crystal	system	theory	remark	result
amorphous SiO2 with 4.1 OH per nm²	reaction O-H* + SiPh(OMe)3 → O-SiPh(OMe)2* + MeOH (first ligand exchange), 1.45 nm² cell	r2SCAN+rVV10	one patch of a glass that a learned potential made	length of the new Si-O bond in the product 1.63 Å
elementary step *CH + *O → *C + *OH over Ru(10-15)	-	harmonic transition-state theory on rev-vdW-DF2	this method missed its lab check on barriers	log10 of the forward rate constant in s⁻¹ (200 °C, per site at unit coverages) 1.3; log10 of the forward rate constant in s⁻¹ (300 °C, per site at unit coverages) 3.3; log10 of the forward rate constant in s⁻¹ (400 °C, per site at unit coverages) 4.7; log10 of the backward rate constant in s⁻¹ (300 °C, per site at unit coverages) 6.4
a-InGaZnO4 (cooling rate 3 K/ps)	O atom (of a hydroxyl; neighbours Zn at 1.95 Å (which has 4 O), In at 2.17 Å (4 O); H at 0.984 Å; 0.98 Å from the defect) at interstitial H (charge -1; as a hydroxyl; nearest metals Ga at 2.5 Å, Zn at 2.5 Å, In at 2.6 Å, In at 2.6 Å and Zn at 3.3 Å)	HSE06 ΔSCF on r2SCAN geometries	a learned potential made the glass; it may ionize in a larger cell; metals trap two of the electrons, and in HSE06 such forms are almost never as stable as charge +1; without the cell's charged background, about 0.2 eV higher per unit of positive charge	core-level O 1s binding-energy shift (relative to its element's mean in the defect-free film) -0.07 eV
a free-standing (101) film of 8 cation layers cut from polar orthorhombic (Pca21) HfO2	polar axis c, with 5 H2O taken up on each face per 36 Å² cell	r2SCAN+rVV10	not checked against measurements; it may have no barrier to the lower form; only metastable	mean Bader charge of H2O bound to no cations (at the polarization's negative face) 0.01 e; mean bond length of H2O bound to 1 cation (at the polarization's negative face) 2.21 Å; mean Bader charge of H2O bound to 1 cation (at the polarization's negative face) -0.02 e
amorphous indium-gallium oxide (1:1 In:Ga)	O atom (bonded to 1 In and 2 Ga at 1.83 to 2.16 Å), non-defective cell, melt-quench realization 4	LAK on r2SCAN geometries	such values missed their lab check; a learned potential made the glass	quadrupole coupling C_Q of ¹⁷O 5.48 MHz
clean (100) surface of TiN	reaction AcOH → OAc* + H* (by O-H scission, with the H going to the surface's N; AcOH = acetic acid), 1.16 nm² periodic slab model	rev-vdW-DF2//r2SCAN+rVV10	not checked against measurements	reaction energy (from the separated reactants to the adsorbed products) -1.57 eV
Si(100)-2×1:H, with a single H on every dimer atom	reaction SiH3Me → SiH2Me* + H* (opening one of the surface's Si-Si bonds; SiH3Me = methylsilane), supercell area 1.18 nm², p_gas = 10 Pa	transition-state theory on r2SCAN+rVV10	this method missed its lab check on sticking probabilities	log10 of the net rate per site in s⁻¹, ignoring competing reactions (150 °C) -22.6; log10 of the net rate per site in s⁻¹, ignoring competing reactions (250 °C) -17.9; log10 of the net rate per site in s⁻¹, ignoring competing reactions (350 °C) -14.6; log10 of the net rate per site in s⁻¹, ignoring competing reactions (450 °C) -12.3
a-Al2O3 (7.2 OH/nm²)	surface O atom (bonded to H and 2 Al; donating an H bond to O; 2.5 Å below the adsorbate-free surface's top heavy atom) beside intact adsorbed SiH2Cl2, 0.90 nm⁻² coverage	HSE06 ΔSCF on r2SCAN+rVV10 geometries	its lab check passed, but had no case like this; one small patch, and a learned potential made the glass; the surface is metastable, as it has a lower form; a bond of the surface opens	core-level O 1s binding energy (from the vacuum level of the adsorbate-free surface, calibrated to one measured line) 537.95 eV; core-level O 1s binding-energy shift (relative to the substrate's own line) 1.96 eV
an isolated pair of neutral Al and Zn atoms	lowest electronic state found, spin-unrestricted	scalar-relativistic r2SCAN	-	net number of unpaired spins (0.2 Å apart) 1; net number of unpaired spins (0.25 Å apart) 1; net number of unpaired spins (0.3 Å apart) 1; net number of unpaired spins (0.35 Å apart) 1; net number of unpaired spins (0.4 Å apart) 1; net number of unpaired spins (0.45 Å apart) 1